Computed values

We ran PBEsol on a P substitutional on C (PC) (site 1 of 2) in hexagonal Hf₄C₃Sb (No. 194) (sublattice concentration 1/18) (remark: doubtful) and found that its density of states within about 0.4 eV of the Fermi level is 0.353 states/eV per atom.

When cubic YScInAl (110) (No. 216) (7.5 Å thin film) is calculated with v2-sregTM, the density of states within about 0.2 eV of the Fermi level is 1.080 states/eV per atom.

When a neutral Au-on-Ca antisite (AuCa) in tetragonal Ca₂AuGa (No. 123) (32-atom host supercell, chemical potentials taken from the elemental phases) is calculated with PBEsol, the formation energy is 0.41 eV.

We ran r2SCAN+SOC on a neutral Se-on-Cu antisite (SeCu) in a sheet of Cu₂Sb₂Se₅ (36 atoms/cell) (remark: doubtful) and found that its work function is 5.60 eV.

When a neutral K vacancy in KMg4Sb3 (P4/mmm) (32-atom cell) is calculated with PBEsol, the computed widest gap near the Fermi level is 0.684 eV and the computed gap between filled and empty levels is 0.000 eV.

When Cu4ZnCdGe2S4Te4 (P1) is calculated with mTASK, the mean electron effective mass is 0.18 m_e.

When orthorhombic plutonium (100) (No. 70) (9.6 Å thin film) is calculated with HSE06, the computed band gap is 0.00 eV. Measurements on bulk Pu (γ, orthorhombic, Fddd) find a band gap of 0 eV (metallic, no gap).

We ran HSE06 on a (11-20) film of SrCu3 (about 10 Å thick, with Ag for the outermost Cu) (remark: doubtful) and found that its density of states within about 0.2 eV of the Fermi level is 0.365 states/eV per atom.

We ran HSE06 on triclinic Ba₂Zn₂PSbO (No. 1) and found that its computed band gap is 1.07 eV.

We ran HISS on a Co substitutional on Ru (CoRu) in tetragonal RuRhNi₂Al₄ (No. 123) (sublattice concentration 1/4) and found that its density of states within about 0.4 eV of the Fermi level is 0.193 states/eV per atom, its spin polarisation near the Fermi level is 35.25 % and its largest spin moment on one atom is 1.629 μB.

We ran LDA on Zr substituting for Bi in BiGaO3 (Pcca) (1 in 8) (remark: doubtful) and found that its net spin moment of the cell is 0.000 μB and its largest spin moment on one atom is 0.000 μB.

When monoclinic HfTi₅N₅ (No. 12) is calculated with r2SCAN, the density of states within about 0.4 eV of the Fermi level is 0.459 states/eV per atom.

When orthorhombic molybdenum(III) iodide (No. 59) is calculated with r2SCAN+rVV10, the largest spin moment on one atom is 2.191 μB.

When a neutral vacancy on the H sublattice (VH) (2-fold site) in monoclinic Sr₂H₃B₅O₁₁ (No. 5) (42 atoms/cell) is calculated with r2SCAN, the net spin moment of the cell is 1 μB and the largest spin moment on one atom is 0.680 μB.

When a neutral vacancy on the Sb sublattice (VSb) (site 2 of 2) in monoclinic Y₅ZrSb₆ (No. 12) (36 atoms/cell) is calculated with r2SCAN, the mean outward shift of the defect site's first shell of neighbours is 0.042 Å and the largest shift of a host atom is 0.164 Å.

We ran HSE06 on a Nb substitutional on In (NbIn) in L12 Pt₃In (sublattice concentration 1/8) and found that its density of states within about 0.4 eV of the Fermi level is 0.489 states/eV per atom.

We ran SevenNet-0 (machine-learned potential) on rhombohedral MgPt₂Zn₂Ga₂ (No. 166) and found that its bulk modulus is 88 GPa.

We ran r2SCAN on a Bi substitutional on S (BiS) in tetragonal SrCuSF (No. 129) (sublattice concentration 1/8) (remark: doubtful) and found that its net spin moment of the cell is 0.333 μB and its largest spin moment on one atom is 0.056 μB.

When cubic TiVCoAl (110) (No. 216) (10.5 Å thin film) is calculated with MACE-MPA-0+D3(BJ) (machine-learned potential), the surface energy is 2.87 J/m2.

We ran r2SCAN on a neutral Al-on-Y antisite (AlY) in tetragonal ordered YCu₂Ga₀.₅Al₁.₅ (No. 115) (30 atoms/cell) and found that its mean outward shift of the defect site's first shell of neighbours is -0.001 Å and its largest shift of a host atom is 0.245 Å.

When rhombohedral NbAu₂Ag (112̄0) (No. 160) (8.7 Å thin film) is calculated with HSE06, the computed band gap is 0.00 eV.

When an In substitutional on Sc (InSc) in monoclinic ScSb₃S₆ (No. 11) (sublattice concentration 1/4) is calculated with rVV10, the substitution energy is 3.98 eV.

We ran HSE12s on a Hf substitutional on La (HfLa) (next to 12 Ge) in hexagonal La₂IrGe₃ (No. 191) (sublattice concentration 1/8) and found that its density of states within about 0.4 eV of the Fermi level is 0.340 states/eV per atom.

When ZrRu2SiGe (I4mm) is calculated with MACE-MPA-0 (machine-learned potential), the transverse speed of sound in a polycrystal is 2.458 km/s and the elastic Debye temperature is 323.7 K.

When a Zr substitutional on Cu (ZrCu) in cubic Pt₇Cu (No. 225) (sublattice concentration 1/4) is calculated with r2SCAN (remark: doubtful), the density of states within about 0.4 eV of the Fermi level is 1.035 states/eV per atom.

We ran HSE06 on monoclinic AgGeSiP₃ (010) (No. 8) (7.5 Å thin film) and found that its computed smallest direct gap is 0.906 eV.

When a Hf substitutional on Sc (HfSc) in tetragonal ScGeTaO₆ (No. 102) (sublattice concentration 1/4) is calculated with r2SCAN, the lattice constant a is 4.653 Å, the lattice constant c is 9.173 Å, the mean distance from the doped site to its 6 nearest neighbours is 2.079 Å and the change in volume per atom is 0.573 %.

We ran MS0 on orthorhombic BaSnS₃ (001) (No. 62) (7.3 Å thin film) and found that its computed smallest direct gap is 1.621 eV.

When monoclinic ordered Zr₀.₅Ti₀.₅S₂ (No. 12) is calculated with HSE06+D3(BJ), the computed widest gap near the Fermi level is 1.083 eV and the computed gap between filled and empty levels is 1.083 eV.

We ran PBEsol on rhombohedral Bi₂SbTe (101̄0) (No. 166) (6.6 Å thin film) and found that its density of states within about 0.2 eV of the Fermi level is 0.600 states/eV per atom.

When a neutral Cr vacancy (site 2 of 3) in Ta3VCr7Al (P3m1) (36-atom cell, from the pure elements) is calculated with PBEsol, the formation energy is 2.94 eV.

When Pb2SnMgTeS3 (P-1) is calculated with r2SCAN (remark: doubtful: the cell and its end members may not have kept one structure), the energy of mixing from Pb2SnMgTe4 and Pb2SnMgS4 in the C2/m structure is 46.45 meV/atom.